First-principles data

Compound, Symmetry, Theory, Result
Rb2MgSnF6, Fm-3m, r2SCAN, electric field gradient (EFG) V_zz at rubidium nuclei 0.00 ×10²¹ V/m²; electric field gradient (EFG) V_zz at magnesium nuclei 0.00 ×10²¹ V/m²; electric field gradient (EFG) V_zz at tin nuclei 0.00 ×10²¹ V/m²; electric field gradient (EFG) V_zz at fluorine nuclei 4.34 ×10²¹ V/m²; asymmetry parameter of the electric field gradient at F 0.00
rhombohedral K2SnS2O8, #166, r2SCAN, electric field gradient (EFG) V_zz at potassium nuclei -0.70 ×10²¹ V/m²; asymmetry parameter of the electric field gradient at K 0.00; K quadrupolar coupling magnitude 1.02 MHz; highest nuclear quadrupole resonance frequency of potassium 0.508 MHz; electric field gradient (EFG) V_zz at tin nuclei -6.15 ×10²¹ V/m²; asymmetry parameter of the electric field gradient at Sn 0.00
orthorhombic Sr3SiAs4, #62, r²SCAN+rVV10, electric field gradient (EFG) V_zz at silicon nuclei -2.17 ×10²¹ V/m²; asymmetry parameter of the electric field gradient at Si 0.42
trigonal ordered Zr0.25Ti0.75Zn2, #156, r2SCAN, electric field gradient (EFG) V_zz at zirconium nuclei -0.39 ×10²¹ V/m²; asymmetry parameter of the electric field gradient at Zr 0.00; Zr quadrupolar coupling magnitude 1.66 MHz; highest nuclear quadrupole resonance frequency of zirconium 0.498 MHz
tetragonal Ag6MgSb, #123, r2SCAN, electric field gradient (EFG) V_zz at magnesium nuclei -0.48 ×10²¹ V/m²; asymmetry parameter of the electric field gradient at Mg 0.00; Mg quadrupolar coupling magnitude 2.29 MHz; highest nuclear quadrupole resonance frequency of magnesium 0.688 MHz; electric field gradient (EFG) V_zz at antimony nuclei -13.5 ×10²¹ V/m²; asymmetry parameter of the electric field gradient at Sb 0.00
trigonal Ni2AgSe3, #164, r2SCAN, electric field gradient (EFG) V_zz at silver nuclei -2.81 ×10²¹ V/m²; asymmetry parameter of the electric field gradient at Ag 0.00; electric field gradient (EFG) V_zz at selenium nuclei 8.98 ×10²¹ V/m²; asymmetry parameter of the electric field gradient at Se 0.97
Cs2SeBr6, Fm-3m, r²SCAN+rVV10, electric field gradient (EFG) V_zz at cesium nuclei 0.00 ×10²¹ V/m²; electric field gradient (EFG) V_zz at selenium nuclei 0.00 ×10²¹ V/m²; electric field gradient (EFG) V_zz at bromine nuclei 47.9 ×10²¹ V/m²; asymmetry parameter of the electric field gradient at Br 0.00; Br quadrupolar coupling magnitude 357 MHz; highest nuclear quadrupole resonance frequency of bromine 179 MHz
tetragonal Pd9TiSc2, #123, r2SCAN, electric field gradient (EFG) V_zz at scandium nuclei 0.19 ×10²¹ V/m²; asymmetry parameter of the electric field gradient at Sc 0.00; Sc quadrupolar coupling magnitude 1.03 MHz; highest nuclear quadrupole resonance frequency of scandium 0.222 MHz; electric field gradient (EFG) V_zz at titanium nuclei -0.43 ×10²¹ V/m²; asymmetry parameter of the electric field gradient at Ti 0.00
orthorhombic ScSrRbF6, #74, r2SCAN, electric field gradient (EFG) V_zz at rubidium nuclei 2.62 ×10²¹ V/m²; asymmetry parameter of the electric field gradient at Rb 0.57; Rb quadrupolar coupling magnitude 8.47 MHz; highest nuclear quadrupole resonance frequency of rubidium 4.46 MHz; electric field gradient (EFG) V_zz at strontium nuclei 8.93 ×10²¹ V/m²; asymmetry parameter of the electric field gradient at Sr 0.92
NiCl2·4H2O, P21/c, r²SCAN+U+rVV10, electric field gradient (EFG) V_zz at nickel nuclei -0.87 ×10²¹ V/m²; asymmetry parameter of the electric field gradient at Ni 0.46; Ni quadrupolar coupling magnitude 3.41 MHz; highest nuclear quadrupole resonance frequency of nickel 1.76 MHz
trigonal UTlLiBr6, #163, r²SCAN+U, electric field gradient (EFG) V_zz at bromine nuclei 8.75 ×10²¹ V/m²; asymmetry parameter of the electric field gradient at Br 0.86; Br quadrupolar coupling magnitude 65.3 MHz; highest nuclear quadrupole resonance frequency of bromine 36.5 MHz
monoclinic TiRb2Cl2F4, #12, r2SCAN, electric field gradient (EFG) V_zz at rubidium nuclei -3.24 ×10²¹ V/m²; asymmetry parameter of the electric field gradient at Rb 0.64; Rb quadrupolar coupling magnitude 10.5 MHz; highest nuclear quadrupole resonance frequency of rubidium 5.58 MHz; electric field gradient (EFG) V_zz at titanium nuclei 10.2 ×10²¹ V/m²; asymmetry parameter of the electric field gradient at Ti 0.18
orthorhombic FeBa3S5, #62, r²SCAN+rVV10, electric field gradient (EFG) V_zz at iron nuclei 3.59 ×10²¹ V/m²; asymmetry parameter of the electric field gradient at Fe 0.25
tetragonal In2Pt9Mg, #123, r2SCAN, electric field gradient (EFG) V_zz at magnesium nuclei -0.08 ×10²¹ V/m²; asymmetry parameter of the electric field gradient at Mg 0.00; Mg quadrupolar coupling magnitude 0.388 MHz; highest nuclear quadrupole resonance frequency of magnesium 0.116 MHz; electric field gradient (EFG) V_zz at indium nuclei 0.56 ×10²¹ V/m²; asymmetry parameter of the electric field gradient at In 0.00
MgMnRh2C, P4/mmm, r2SCAN, electric field gradient (EFG) V_zz at magnesium nuclei -0.59 ×10²¹ V/m²; asymmetry parameter of the electric field gradient at Mg 0.00; Mg quadrupolar coupling magnitude 2.86 MHz; highest nuclear quadrupole resonance frequency of magnesium 0.859 MHz; electric field gradient (EFG) V_zz at manganese nuclei -12.2 ×10²¹ V/m²; asymmetry parameter of the electric field gradient at Mn 0.00
Rb2MgSe2, Ibam, r²SCAN+rVV10, electric field gradient (EFG) V_zz at rubidium nuclei -2.89 ×10²¹ V/m²; asymmetry parameter of the electric field gradient at Rb 0.34; Rb quadrupolar coupling magnitude 9.33 MHz; highest nuclear quadrupole resonance frequency of rubidium 4.75 MHz; electric field gradient (EFG) V_zz at magnesium nuclei -0.60 ×10²¹ V/m²; asymmetry parameter of the electric field gradient at Mg 0.05